acetylacetone (enol) adsorbed on bare α-Al2O3(1-102), coverage 0.82 per nm², intact / r2SCAN+rVV10 (remark: at best metastable, as a reacted form is lower in r2SCAN+rVV10) / net atoms-in-molecules (Bader) charge on the adsorbate: -0.06 e / VL shift upon adsorption: -1.27 eV
(0001) face of α-quartz (SiO2), originally adsorbate-free and capped by Si-O-Si bridges, with 4.9 × 10¹⁴ O atoms/cm² each replaced by 2 Cl, reaction O(surface) + 2 HCl(g) → 2 Cl(surface) + H2O(g), 1.44 nm² slab cell / r2SCAN+rVV10 (remark: not checked against measurements; a rebuilt layer, which a real surface needn't reach) / average ΔE of reaction over the coverage range from zero to the present coverage: -0.29 eV / mean reaction energy between 3.5 nm⁻² and this coverage: 0.15 eV
GB diffusion of Hf in the Σ5 (310)[001] symmetric tilt GB of fcc Cu / RPBE (remark: the same calculation in r2SCAN missed its lab check; may depend on the cell's width) / total activation energy for diffusion along [001]: 1.74 eV / total activation energy for diffusion along [1-30]: 1.94 eV / minimum activation energy over directions, referenced to bulk diffusion: 0.29 eV / minimum Q_gb plus segregation energy, relative to lattice diffusion: -0.96 eV
amorphous In-Ga-Zn oxide (In:Ga:Zn = 5:1:3), Zn atom (bonded to 4 O; 3.91 Å from the defect) at an O vacancy (charge +2; the missing O was bonded to 3 In and 1 Zn; nearest metals Zn at 2.1 Å, In at 2.5 Å, In at 2.6 Å, In at 2.8 Å and Zn at 3.1 Å) / r2SCAN (remark: not checked against measurements; a learned potential made the glass; includes a lasting rearrangement of the glass; without the cell's charged background, about 0.2 eV higher per unit of positive charge; with the core hole its sign may differ) / initial-state chemical shift of the Zn 1s binding energy from its mean in the defect-free film: -0.06 eV / Zn 1s binding energy shift in the initial-state approximation, relative to the same atom without the defect: -0.35 eV
a shorted capacitor of polar (Pca21) ZrO2 (111) between Ru(0001) electrodes, 6 cation planes thick, hcp Ru strained to fit the film, abrupt single-domain model, polarization counted from cubic fluorite, with 1/2 O removed and 1/2 F added for each outermost cation at its top interface, polarized away from the top interface / TASK on r2SCAN+rVV10 geometries (remark: not checked against measurements) / Φ_n(top interface) − Φ_n(stoichiometric top interface): -0.24 eV
GaAs (F-43m), ordered alloy with B on 1 of 8 Ga sites, neutral Ga7BAs8 cell of symmetry F-43m, in tension along [111], other stresses relaxed / r2SCAN (remark: the structure may change to another form before the highest stress) / bond distance r_B–As (bond with the largest elongation, ε_tensile = 12.5%): 3.267 Å / bond distance r_B–As (bond with the largest elongation, ε_tensile = 13.8%): 3.385 Å / bond distance r_B–As (bond with the largest elongation, ε_tensile = 15%): 3.465 Å / bond distance r_B–As (bond with the largest elongation, ε_tensile = 17.5%): 3.636 Å / bond distance r_B–As (bond with the largest elongation, ε_tensile = 20%): 3.794 Å
WN (Pm-3m, no. 221), Fe_i diffusion / RPBE on r2SCAN geometries (remark: not checked against measurements; a lower path may be missing) / 3D migration barrier: 6.31 eV / formation energy of the highest transition state for Fe migration, referenced to bulk Fe: 7.08 eV
monoclinic HfO2(010) slab contacted on both sides by TiN(001), with a surplus of 7.5 O atoms nm⁻², Ti atom (bonded to 5 N at 2.02 to 2.17 Å and 1 O at 2.15 Å; bonded to the added O; 4.4 Å into the electrode from the electrode's other outer plane) at O on N's site (4.4 Å into the electrode from the electrode's outer plane) in a stack / r2SCAN (remark: one small model of the interface) / titanium net charge from Bader partitioning of the ground-state density: 1.92 e
Ni(Me-amd)2 adsorbed on Al-terminated NiAl(100), Me-amd: N,N'-dimethylacetamidinate / optB88-vdW//rev-vdW-DF2 (remark: the same calculation in rev-vdW-DF2 missed its lab check on binding energies; some starts fell apart, so it may be short-lived) / harmonic-oscillator adsorption free energy at 10 Pa, 200 °C: -4.56 eV / harmonic-oscillator adsorption free energy at 10 Pa, 300 °C: -4.16 eV / harmonic-oscillator adsorption free energy at 10 Pa, 400 °C: -3.77 eV
monoclinic ZrO2 (P2_1/c, no. 14), substitutional N impurity at the O site (N_O), 3-coordinate O site, mean O–Zr bond length 2.09 Å, spin-only moments 1 μB (charge 0) and 0 μB (charge -1), charge -1 in a higher-lying local minimum / DD-r2SCAN (remark: one charge is never the lowest (negative U); the host also self-traps holes; such barriers missed their lab check, and real ones can be far lower) / Marcus activation energy for hole capture by the defect in charge state -1: 0.36 eV
an extra Ni atom in amorphous GeO2, Fermi level at mid-gap / HSE06 on r2SCAN geometries (remark: not checked against measurements; a learned potential made the glass) / preferred charge state: 2 e
GaAlAs2 (P-4m2) doped with zinc to 6.8×10²⁰ cm⁻³ (6.25% of the aluminum sites), periodically doped ordered alloy, neutral impurities, r2SCAN cell parameters from before doping, excluding SOC / r2SCAN (remark: not checked against measurements) / E_V − E_F: 0.179 eV / Fermi level position below the conduction band minimum: 1.573 eV
Ni at the (11-23)[1-100] symmetric tilt boundary in hexagonal close-packed Ru, substitutional at Ru site, 1.21 solute atoms/nm² / PBEsol + Landauer transport (remark: the same calculation in r2SCAN missed its lab check on pure metals' clean boundaries; may not be converged) / added area-specific resistance vs. the undoped boundary: -0.008 fΩ m² / specific resistance: 0.639 fΩ m² / average probability of electron reflection: 52.5 % / Landauer conductance per unit area: 0.8212 ×10¹⁵ S/m²
bare rutile GeO2(110), ordered monolayer of the carboxylic acid C13H26O2 (R-COOH → RCOO* + H*, R = dodecyl, H* on a surface anion), 3.74 molecules per nm², 2 per cell / rev-vdW-DF2 (remark: this kind of calculation missed its lab check; sensitive to the slab's thickness; such tilts were far too large) / average tail tilt angle from the surface normal: 48.5 degrees
AlN, Ga–Hf complex (Ga_Al–Hf_Al), global-minimum configuration found for each charge state / HSE06 (remark: not checked against measurements) / relaxation volume in charge state -1 with the Fermi level at the valence band maximum: 16.4 Å3 / Ω_rel for q = -1 with E_F at the conduction-band minimum: 9.4 Å3 / dE_f/dε_∥ ((001) biaxial strain, tension positive, charge state -1, E_F = E_VBM): -410 meV/% / strain sensitivity of the defect formation energy under [100] uniaxial tensile stress, signed minimum over orientations (q = -1, Fermi level at VBM): -160 meV/% / max ∂E_form/∂ε for [100] uniaxial stress, tension positive, maximum taken over orientations, charge state q = -1, ε_F = VBM: -138 meV/%
4H-SiC (P6_3mc, no. 186), Sc–F complex (Sc_Si–F_i), 4H polytype, charge -1, spin 1/2, on the quasi-cubic site of Si, about C1 symmetry, nucleus: F with 3 Si at 1.88 to 2.14 Å and 1 Sc at 2.11 Å, part of the defect, 2.21 Å from the atom with the most spin / PBEsol on HSE06 geometries (remark: this charge is never the stable one) / Voronoi spin population of the atom: 0.022 electrons